First-principles data

## amorphous SiO<sub>2</sub> surface bearing 4.1 OH groups per nm², reaction O-H* + AlHMe2 → O-AlHMe* + CH4 (AlHMe2 = hydridodimethylaluminium) at a full inhibitor layer of (dimethylamino)trimethylsilane (bound by SiMe3(NMe2) + H* → SiC3H9* + C2H7N; 2.8 per nm²), 1.45 nm² surface unit cell, gas-phase pressure of 10 Pa
transition-state theory on optB88-vdW//r2SCAN+rVV10 results
remark: not checked against measurements; one patch of a glass that a learned potential made; the slab has a lower form; with estimated vibrations
log₁₀ of the net reaction rate per surface site (s⁻¹) at 150 °C, side reactions ignored: -2.4
log₁₀ of the net reaction rate per surface site (s⁻¹) at 250 °C, side reactions ignored: -2.4
log₁₀ of the net reaction rate per surface site (s⁻¹) at 350 °C, side reactions ignored: -2.3

## clean TiN(100), reaction Mo(cht)(CO)3 → Mo(cht)(CO)2* + CO* (and then CO leaves to the gas; Mo(cht)(CO)3 = tricarbonyl(cycloheptatriene)molybdenum) at a full inhibitor layer of acetylacetone (enol) (bound by Hacac → C5H7O2* + ½ H2; 3.4 per nm²), less one molecule per cell,, 1.78 nm² surface unit cell, gas-phase pressure of 10 Pa
transition-state theory on r2SCAN+rVV10 results
remark: not checked against measurements; a spectator ligand has slipped on or left its metal; with estimated vibrations
log₁₀ of the net reaction rate per surface site (s⁻¹) at 150 °C, side reactions ignored: -9.4
log₁₀ of the net reaction rate per surface site (s⁻¹) at 250 °C, side reactions ignored: -7.6
log₁₀ of the net reaction rate per surface site (s⁻¹) at 350 °C, side reactions ignored: -6.5

## bare Cu(111), reaction [C6H5N]H* + AlH3(NMe3) → [C6H5N]AlH2(NMe3)* + H2 (AlH3(NMe3) = trihydrido(trimethylamine)aluminium) at a full inhibitor layer of aniline (bound by aniline → C6H6N* + ½ H2; 5.4 per nm²), 1.48 nm² cell, gas at 10 Pa
transition-state theory on rev-vdW-DF2//r2SCAN+rVV10 results
remark: not checked against measurements; from a constrained structure, not a true saddle; the final products' energy is unknown; with estimated vibrations
log₁₀ of the net reaction rate per surface site (s⁻¹) at 150 °C, side reactions ignored: -50.0
log₁₀ of the net reaction rate per surface site (s⁻¹) at 250 °C, side reactions ignored: -40.4
log₁₀ of the net reaction rate per surface site (s⁻¹) at 350 °C, side reactions ignored: -33.9

## amorphous HfO2 with 6.7 OH per nm², reaction [C2H4S2]H* + Hf(NMe2)4 → [C2H4S2]Hf(NMe2)3* + HNMe2 (Hf(NMe2)4 = tetrakis(dimethylamido)hafnium) at a full inhibitor layer of 1,2-ethanedithiol (bound by ethanedithiol + OH* → C2H5S2* + H2O; 3.3 per nm²), less one molecule per cell,, 1.19 nm² cell, gas at 10 Pa
transition-state theory on rev-vdW-DF2//r2SCAN+rVV10 results
remark: not checked against measurements; one patch of a glass that a learned potential made; with estimated vibrations
log₁₀ of the net reaction rate per surface site (s⁻¹) at 150 °C, side reactions ignored: -2.0
log₁₀ of the net reaction rate per surface site (s⁻¹) at 250 °C, side reactions ignored: -3.1
log₁₀ of the net reaction rate per surface site (s⁻¹) at 350 °C, side reactions ignored: -3.8